According to HSE06@PBE, cristobalite-like BPO4 ((001)-plane biaxial strain: -3%) has a calculated energy band gap of 9.4 eV.